{"compound": "monoclinic Ni₂ZnB", "space_group": "C2/m", "method": "r2SCAN", "elastic constant (C46) [GPa]": -3.9}
{"compound": "monoclinic Tl₄GeS₄", "space_group": "Cc", "method": "r²SCAN+rVV10", "elastic constant (C44) [GPa]": 11.6, "elastic constant (C55) [GPa]": 8.6, "elastic constant (C66) [GPa]": 7.4, "elastic constant (C15) [GPa]": -1.7, "elastic constant (C25) [GPa]": 4.9, "elastic constant (C35) [GPa]": 2.3}
{"compound": "monoclinic Zr₅Zn", "space_group": "C2/m", "method": "r2SCAN", "elastic constant (C46) [GPa]": -6.0}
{"compound": "hexagonal HoCuIn", "space_group": "P6̄2m", "method": "r2SCAN", "elastic constant (C11) [GPa]": 147, "elastic constant (C12) [GPa]": 40.9, "elastic constant (C13) [GPa]": 74.9, "elastic constant (C33) [GPa]": 102, "elastic constant (C44) [GPa]": 70.1}